First-principles data

| formula | space group | case | method | remark | isotropic ²⁷Al HFCC [MHz] | ²⁷Al anisotropic hyperfine constant b (A∥ = a + 2b) [MHz] |
|---|---|---|---|---|---|---|
| α-Al₂O₃ | - | nearest-neighbor Oᵢ–Oᵢ pair, charge +2, spin 1, about C1 symmetry, nucleus: Al with 6 O at 1.83 to 2.00 Å, 1.86 Å from the atom with the most spin | HSE06 | the isotropic part lacks core polarization | -9.74 | 0.66 |
| wurtzite AlN | P63mc | C on Al's site, charge -2, spin 1/2, about Cs symmetry, nucleus: Al with 4 N at 1.86 to 1.90 Å, 2.95 Å from the atom with the most spin, mean of 2 alike | PBEsol on HSE06 geometries | this charge is never the stable one; the isotropic part lacks core polarization | 20.1 | 2.16 |